DFT results

rev-vdW-DF2 predicts that the splitting of surface-bound CH3CH2OH into surface-bound CH3CHOH and one hydrogen adatom on ruthenium (0001) precovered with methylcyclopentadienyl at an areal density of 1.9 nm⁻² (1.59 nm² cell) (remark: this method missed its lab check on clean surfaces' barriers; any barrier to entering the layer is left out) has an energy of the transition state relative to the gas-phase reactant of 0.15 eV.
optB88-vdW//rev-vdW-DF2 predicts that the reaction Nb(CH3)3Cl2* → Nb(CH3)2Cl2* + CH3* on Si-terminated NbSi2(10-12) precovered with 6.5 CH3 per nm² (1.53 nm² cell) (remark: the same calculation in rev-vdW-DF2 missed its lab check on clean surfaces' barriers; the barrier may be far too high, as the path may not begin at the reactant's lowest pose; the saddle has no imaginary mode on a rigid slab; the surface itself rearranges; the layer rearranges into a higher form than its reference, and a lower one may exist; may include a further rebuilding of the surface) has an energy of the transition state relative to the gas-phase reactant of 1.03 eV.
r²SCAN+rVV10//rev-vdW-DF2 predicts that the bond-breaking step HCHO* → CH2* + oxygen adatom on molybdenum (110) with a preadsorbed (CH3)3CN density of 2.9 nm⁻² (1.75 nm² cell) (remark: the same calculation in rev-vdW-DF2 missed its lab check on clean surfaces' barriers; any barrier to entering the layer is left out) has an energy of the transition state relative to the gas-phase reactant of -1.93 eV.
RPBE//rev-vdW-DF2 gives the conversion of adsorbed Ir(acac)(CO)2 into Ir(CH3C(O)CC(CH3)O)(CO)2* and H* on Ir(111) pre-covered with 11.2 Al atoms nm⁻² (1.61 nm² cell, acac: acetylacetonate) (remark: the barrier may be far too high, as the path may not begin at the reactant's lowest pose; the surface itself rearranges; the search may have missed a lower arrangement of the layer; the barrier may be too low, as DFT didn't follow the whole path) an energy of the transition state relative to the gas-phase reactant of -0.16 eV.